DFT results

crystal	symmetry	theory	remark	density of states within about 0.2 eV of the Fermi level [states/eV per atom]	mean Fermi velocity [10⁵ m/s]
InCr	P4/nmm	r2SCAN meta-GGA	not the ground state; doubtful	0.937	3.633